Calculations on a sheet of PtTa2Se6 (C2/m) (2 layers) with HSE06+D3(BJ) yield a calculated band gap of 0.00 eV.
Calculations on ZrSc15Pt8Zn4 (R3m, rhombohedral) with HSE06 yield an electronic density of states near the Fermi level (within about 0.4 eV) of 0.509 states/eV per atom.
With PBEsol, we obtain for a neutral Pt vacancy in Ca2PtGe2 (C2/m) (30-atom cell, from the pure elements) a formation enthalpy of 2.45 eV.
With LDA, we obtain for a (110)-oriented SrV3O8 surface (C2/m, monoclinic) (9.3 Å film) an E_vac − E_VBM of 4.98 eV.
With mBEEF, we obtain for the neutral point defect Zr_Au in ZrAuIn (P63/mmc, hexagonal) (36-atom cell) an electronic density of states near the Fermi level (within about 0.4 eV) of 0.503 states/eV per atom.
With r2SCAN, we obtain for a (001)-oriented NiPt surface (I41/amd, tetragonal) (5.7 Å film) an electronic density of states near the Fermi level (within about 0.2 eV) of 1.100 states/eV per atom, a spin polarization ratio near the Fermi energy of -68.69 % and a largest on-site spin moment of 1.068 μ_B.
With PET-OMat-S (machine-learned potential), we obtain for the point defect Br_Se (site 2 of 2) in Pb3SSeTe (P3m1, trigonal) (1 in 6) an energy of substitution of -0.42 eV.
With PBEsol, we obtain for the point defect Al_Si (site 2 of 3) in SrSi6 (Cmcm, orthorhombic) (1 in 36) an energy of substitution of -0.03 eV.
Calculations on Mg2HgZnS4 (I-42m) with HSE06 yield a hole effective mass mh* harmonically averaged over directions of 0.498 m_0.
Calculations on IrPd2AgO6 (R3) with SevenNet-0 (machine-learned potential) yield a bulk elastic modulus of 128 GPa.
With HSE06, we obtain for the (010) surface of Pd5CuGa6 (Cmmm) (6.5 Å film) (remark: doubtful: it includes the strain energy of another functional's geometry) a surface formation energy of 0.89 J/m².
With TM, we obtain for the neutral point defect Ti_Nb in HfTi4NbN6 (P4mm, tetragonal) (48-atom cell) an electronic density of states near the Fermi level (within about 0.4 eV) of 0.416 states/eV per atom.
With HSE06, we obtain for Cl substituting for Br (site 2 of 2) in Cs5HBr4 (Fmmm) (1 in 12) (remark: doubtful: the cells may differ in a second way, such as a distortion that only some of them made, so their differences needn't come from the stated change) a calculated maximum gap around the Fermi energy of 3.599 eV and a calculated energy of the lowest unoccupied state relative to the highest occupied state of 3.599 eV.
Calculations on a (010)-oriented Fe9Ge surface (C2/m, monoclinic) (7.9 Å film) with r2SCAN yield a ⟨dNN⟩ of 2.436 Å, a z_max − z_min of the slab's atomic positions of 6.389 Å and a shortest interatomic distance of 2.401 Å.
Calculations on a (010)-oriented PdAgS4 surface (P2/c, monoclinic) (11.6 Å film) with r2SCAN yield an electronic density of states near the Fermi level (within about 0.2 eV) of 0.567 states/eV per atom.
Calculations on Ca3RhCu (Pmmn, orthorhombic) with rVV10 (remark: doubtful) yield an electronic density of states near the Fermi level (within about 0.2 eV) of 0.553 states/eV per atom.